Simulation summary

At the r²SCAN level, Al$_{2}$CaNa$_{2}$O$_{12}$P$_{2}$Si in Ibca shows a bulk elastic modulus of 149 GPa.